First-principles data

1. amorphous HfO2 with 6.7 OH per 100 Å² of surface, reaction Hf(NEtMe)4 → HfC12H32N4(H)* (in which the surface's O-H bond parts, with what it took from the surface in brackets; Hf(NEtMe)4 = tetrakis(ethylmethylamido)hafnium) at a full inhibitor layer of trimethoxy(propyl)silane (bound by Si(nPr)(OMe)3 + H* → SiC5H13O2* + CH4O; 2.5 per nm²), 1.19 nm² cell, gas at 10 Pa: transition-state theory on HSE06-D3(BJ)//r²SCAN+rVV10 (remark: not checked against measurements; an unconfirmed saddle; one patch of a glass that a learned potential made; other bonds change too; with estimated vibrations) log10 of the back-reaction rate constant in s⁻¹ at 250 °C 1.1
2. TiN(111) with F adsorbed at full coverage in the would-be N positions of the next layer, tricarbonyl(2,3-dimethylbutadiene)ruthenium adsorbed, 0.93 nm² cell, gas at 10 Pa: transition-state theory on optB88-vdW//r²SCAN+rVV10 (remark: not checked against measurements) lg θ_eq for molecular adsorption at 250 °C, with no reactions considered -7.8
3. amorphous SiO2 with 4.1 OH per nm², reaction O-H* + Ru(EtCp)2 → O-Ru(EtCp)* + EtCpH (Ru(EtCp)2 = bis(ethylcyclopentadienyl)ruthenium) at a full inhibitor layer of 2,2,6,6-tetramethyl-3,5-heptanedione (enol) (bound by Hthd + OH* → C11H19O2* + H2O; 1.4 per nm²), less one molecule per cell,, 1.45 nm² cell, gas at 10 Pa: transition-state theory on r²SCAN+rVV10 (remark: not checked against measurements; one patch of a glass that a learned potential made; the slab has a lower form; with estimated vibrations) log10 of the prefactor of desorption of the gaseous product in s⁻¹ at 250 °C 18.3
4. clean Ru(0001), reaction Hf(NMe2)4 → C8H23HfN4* + H* (by C-H scission; Hf(NMe2)4 = tetrakis(dimethylamido)hafnium) at a full inhibitor layer of diethyl disulfide (bound by Et2S2 → 2 C2H5S*; 2.5 per nm²), less one molecule per cell,, 1.57 nm² cell, gas at 10 Pa: transition-state theory on optB88-vdW//r²SCAN+rVV10 (remark: not checked against measurements; an unconfirmed saddle; with estimated vibrations) Arrhenius activation energy of the reaction from the adsorbed state at 250 °C 0.60 eV, base-10 logarithm of the unimolecular rate constant from the adsorbed state in s⁻¹ at 250 °C 7.3, log10 of the reactive sticking probability at 250 °C -4.4
5. clean Cu(111), bis(ethylcyclopentadienyl)ruthenium adsorbed on a full inhibitor layer of imidazole (bound by imidazole → C3H3N2* + ½ H2; 6.1 per nm²), 1.48 nm² cell, gas at 10 Pa: transition-state theory on rev-vdW-DF2//r²SCAN+rVV10 (remark: not checked against measurements; with estimated vibrations) lg θ_eq for molecular adsorption at 250 °C, with no reactions considered -9.5
6. bare W(110), reaction WOCl4 → WOCl3* + Cl* at a full inhibitor layer of aniline (bound by aniline → C6H6N* + ½ H2; 2.7 per nm²), 1.48 nm² cell, gas at 10 Pa: transition-state theory on optB88-vdW//r²SCAN+rVV10 (remark: not checked against measurements; each molecule is taken to wait as the bound ion; from a constrained structure, not a true saddle; the adsorbed precursor is ionized, so this holds only at about one per cell; the product can fall back, so it assumes a further step that takes 1 s; with estimated vibrations) log10 of the net rate per site in s⁻¹ at 250 °C, for this reaction in the absence of competing ones -1.3, log10 of the net rate per site in s⁻¹ at 400 °C, for this reaction in the absence of competing ones -1.4, log10 of the net rate per site in s⁻¹ at 550 °C, for this reaction in the absence of competing ones -3.3
7. clean Mo(110), reaction Mo(CO)6 → Mo(CO)5* + CO* at a full inhibitor layer of 3-hexyne (bound by hexyne → C6H9* + ½ H2; 3.3 per nm²), 1.54 nm² cell: r²SCAN+rVV10 (remark: an unconfirmed saddle) Bader partial charge on the reacting C atom in the transition-state structure -0.05 e